Simulation summary

## RhY2Si2, film, in (100) orientation,, slab thickness of about 13 Å, indexed in the ordered cell, Y atoms nearest the surface replaced with Sc
GGA-PBEsol results
WF: 3.80 eV

## YCu4Al2 (space group I4/mmm), (101) surface, 7.9 Å film
vdW-DF3-opt2 results
WF: 4.92 eV

## Zr2NbAg (space group P4/mmm), (110) surface, 4.8 Å film
HSE results
WF: 3.88 eV

## Sn6CuAu5 (space group P-31m), (11-20) surface plane, d_slab = 7.4 Å
GGA-PBEsol results
WF: 4.28 eV

## Ta2BSe2 (space group R-3m), nanosheet, thickness of 2 layers
LDA results
WF: 5.41 eV

## Fe2CeP2 (space group I4/mmm), (100) surface plane, d_slab = 7.6 Å
mBEEF results
WF: 4.18 eV

## AlAu6Pd2, film, in (100) orientation,, slab thickness of about 14 Å, indexed in the ordered cell, Au atoms nearest the surface replaced with Cu
GGA-PBEsol results
WF: 4.87 eV

## Ti2Ru (space group Cmcm), (001) surface, 11.0 Å film
r2SCAN+SOC results
WF: 4.52 eV

## SnLaO (space group P4/nmm), (100) surface plane, d_slab = 8.1 Å
HSE results
WF: 1.89 eV

## CuIr2La2 (space group Immm), (100) surface plane, d_slab = 8.6 Å
GGA-PBEsol results
WF: 3.13 eV

## InPdBa (space group P-62m), (10-10) surface plane, d_slab = 20.1 Å
r²SCAN results
WF: 2.00 eV

## GaPtBa (space group P4/nmm), (100) surface plane, d_slab = 9.3 Å
HSE12s results
WF: 2.80 eV